{"compound": "In2 Pd1 (100) surface", "space_group": "No. 140", "system": "film 6.5 angstroms in thickness", "method": "v2-sregTM", "remark": "doubtful", "density of states within about 0.2 eV of the Fermi level [states/eV per atom]": 0.541}
{"compound": "In1 Ru3 Sc2 (100) surface", "space_group": "No. 65", "system": "film 6.6 angstroms in thickness", "method": "DFT (PBEsol)", "density of states within about 0.2 eV of the Fermi level [states/eV per atom]": 1.255}
{"compound": "α″-Fe8N (101) surface", "system": "film 4.1 angstroms in thickness", "method": "r²SCAN+SOC", "density of states within about 0.2 eV of the Fermi level [states/eV per atom]": 0.879, "largest spin moment on one atom [μB]": 2.988, "largest orbital moment on one atom, in size [μB]": 0.056}
{"compound": "Ta4Mo", "space_group": "R-3m", "system": "(0001) surface, 4.7 Å film", "method": "DFT (r2SCAN)", "density of states within about 0.2 eV of the Fermi level [states/eV per atom]": 1.046}
{"compound": "Sr3RhN3", "space_group": "P63/m", "system": "(0001) surface, 10.5 Å film", "method": "DFT (r2SCAN)", "density of states within about 0.2 eV of the Fermi level [states/eV per atom]": 0.877}
{"compound": "Rh1 Sr1 Zn1 (100) surface", "space_group": "No. 129", "system": "film 6.7 angstroms in thickness", "method": "DFT (r2SCAN)", "density of states within about 0.2 eV of the Fermi level [states/eV per atom]": 0.356}
{"compound": "Mn2 Nb1 Ta3", "system": "(110)-oriented film, thickness ≈ 9 Å, indexed as {110} in the underlying cubic cell", "method": "r²SCAN-L", "density of states within about 0.2 eV of the Fermi level [states/eV per atom]": 1.038}
{"compound": "Ga1 La1 Pd2 (10-10) surface", "space_group": "No. 194", "system": "film 11.4 angstroms in thickness", "method": "hybrid DFT (HSE06)", "density of states within about 0.2 eV of the Fermi level [states/eV per atom]": 0.476}
{"compound": "Ge3 Nb4 W1 (101) surface", "space_group": "No. 140", "system": "film 11.4 angstroms in thickness", "method": "DFT-LDA", "density of states within about 0.2 eV of the Fermi level [states/eV per atom]": 0.534}
{"compound": "fcc Ir (311) surface", "system": "film 10.4 angstroms in thickness", "method": "HSE03", "density of states within about 0.2 eV of the Fermi level [states/eV per atom]": 0.880}
{"compound": "Mo2AlC", "space_group": "R3m", "system": "(11-20) surface, 4.5 Å film", "method": "DFT-LDA", "density of states within about 0.2 eV of the Fermi level [states/eV per atom]": 0.736}
{"compound": "Zn3 Zr1 (0001) surface", "space_group": "No. 194", "system": "film 6.5 angstroms in thickness", "method": "MS-B86bl", "remark": "doubtful", "density of states within about 0.2 eV of the Fermi level [states/eV per atom]": 0.608}
{"compound": "Ni6 Rh1 W1 (100) surface", "space_group": "No. 139", "system": "film 3.6 angstroms in thickness", "method": "DFT (r2SCAN)", "density of states within about 0.2 eV of the Fermi level [states/eV per atom]": 1.153, "spin polarisation near the Fermi level [%]": -38.05, "largest spin moment on one atom [μB]": 0.718}
{"compound": "Ag1 In1 Sn3 (110) surface", "space_group": "No. 12", "system": "film 12.7 angstroms in thickness", "method": "DFT-LDA", "density of states within about 0.2 eV of the Fermi level [states/eV per atom]": 0.405}
{"compound": "Ru2 W1 (001) surface", "space_group": "No. 141", "system": "film 5.9 angstroms in thickness", "method": "MVS", "density of states within about 0.2 eV of the Fermi level [states/eV per atom]": 1.166}
{"compound": "Sb1 Sc1 Te1 (010) surface", "space_group": "No. 62", "system": "film 6.1 angstroms in thickness", "method": "optB88-vdW", "density of states within about 0.2 eV of the Fermi level [states/eV per atom]": 0.603}
{"compound": "L21 TiPd2Al (110) surface", "system": "film 19.7 angstroms in thickness", "method": "r²SCAN+SOC", "density of states within about 0.2 eV of the Fermi level [states/eV per atom]": 0.695}
{"compound": "Ga4 La9 (101) surface", "space_group": "No. 87", "system": "film 9.3 angstroms in thickness", "method": "DFT (r2SCAN)", "density of states within about 0.2 eV of the Fermi level [states/eV per atom]": 1.079}
{"compound": "Co2ZnSi", "space_group": "Fm-3m", "system": "(110) surface, 3.9 Å film", "method": "vdW-DF-cx", "remark": "doubtful: the average over energy may be far from the value at the Fermi level itself, and can even change the other way", "density of states within about 0.2 eV of the Fermi level [states/eV per atom]": 1.604}
{"compound": "Li1 O6 Ru1 Sr2", "space_group": "No. 87", "method": "DFT (PBEsol)", "density of states within about 0.2 eV of the Fermi level [states/eV per atom]": 0.532, "spin polarisation near the Fermi level [%]": 15.55, "largest spin moment on one atom [μB]": 0.157}
{"compound": "Ag1 Pd3 Zn1 (001) surface", "space_group": "No. 12", "system": "film 14.1 angstroms in thickness", "method": "r²SCAN+SOC", "density of states within about 0.2 eV of the Fermi level [states/eV per atom]": 0.370}
{"compound": "Ba1 Ca1 Sr4", "space_group": "No. 123", "method": "rev-vdW-DF2", "density of states within about 0.2 eV of the Fermi level [states/eV per atom]": 1.281}
{"compound": "Ge4 Pd2 Sr3", "system": "(110)-oriented film, ~8 Å thick, indexed on the ordered crystal's axes, outermost Pd replaced by Cu", "method": "optB88-vdW", "density of states within about 0.2 eV of the Fermi level [states/eV per atom]": 0.571}
{"compound": "Ga1 Ru1 Sc1 Zr1 (110) surface", "space_group": "No. 99", "system": "film 6.9 angstroms in thickness", "method": "r²SCAN+SOC", "density of states within about 0.2 eV of the Fermi level [states/eV per atom]": 0.806}
{"compound": "full-Heusler MgPd2Sb", "method": "r²SCAN+SOC", "density of states within about 0.2 eV of the Fermi level [states/eV per atom]": 0.303, "mean Fermi velocity [10⁵ m/s]": 8.494}
{"compound": "Co2PdNi", "space_group": "I-4m2", "system": "(100) surface, 7.3 Å film", "method": "DFT (r2SCAN)", "density of states within about 0.2 eV of the Fermi level [states/eV per atom]": 0.875, "spin polarisation near the Fermi level [%]": -71.76, "largest spin moment on one atom [μB]": 2.172}
{"compound": "Pd1 Rh1 Y1 Zn1 (110) surface", "space_group": "No. 216", "system": "film 11.4 angstroms in thickness", "method": "DFT-LDA", "density of states within about 0.2 eV of the Fermi level [states/eV per atom]": 0.458}
{"compound": "Mo1 Si2 (001) surface", "space_group": "No. 62", "system": "film 4.2 angstroms in thickness", "method": "DFT (PBEsol)", "density of states within about 0.2 eV of the Fermi level [states/eV per atom]": 0.453}
{"compound": "B2 Fe1 Mn1 (010) surface", "space_group": "No. 38", "system": "film 4.3 angstroms in thickness", "method": "DFT (r2SCAN)", "density of states within about 0.2 eV of the Fermi level [states/eV per atom]": 0.339, "spin polarisation near the Fermi level [%]": 27.50, "largest spin moment on one atom [μB]": 3.339}
{"compound": "Mg2Ru2Sn", "space_group": "P4/mbm", "method": "hybrid DFT (HSE06)", "density of states within about 0.2 eV of the Fermi level [states/eV per atom]": 0.607}
{"compound": "Pt1 Te5 (100) surface", "space_group": "No. 10", "system": "film 20.4 angstroms in thickness", "method": "rVV10", "density of states within about 0.2 eV of the Fermi level [states/eV per atom]": 0.471}
{"compound": "Cu3 Pt4 Sn1 (100) surface", "space_group": "No. 139", "system": "film 8.0 angstroms in thickness", "method": "DFT (r2SCAN)", "remark": "doubtful", "density of states within about 0.2 eV of the Fermi level [states/eV per atom]": 0.445}